When La4Mn2PdRhO12 (space group #2) is calculated with r2SCAN+U, the net magnetic moment μ is 0.45 μ_B/atom.

When K2HgGeSe4 (space group #121) is calculated with r2SCAN+rVV10, the net magnetic moment μ is 0.00 μ_B/atom.

We ran DFT-PBE on B2 BaTe and found that its net magnetic moment μ is 0.00 μ_B/atom.

We ran r2SCAN+U on MnI2 (space group #58) and found that its net magnetic moment μ is 0.00 μ_B/atom.

When CsZrCl3 (space group #187) is calculated with DFT (r2SCAN), the net magnetic moment μ is 0.00 μ_B/atom.

We ran r2SCAN+U on Ba2ZrTiO6 (space group Fm-3m) and found that its net magnetic moment μ is 0.00 μ_B/atom.

When MnPd3O4 (space group Cmmm) is calculated with hybrid DFT (HSE06), the net magnetic moment μ is 0.00 μ_B/atom.

When scheelite SrWO4 (space group I41/a) is calculated with DFT-PBE, the net magnetic moment μ is 0.00 μ_B/atom.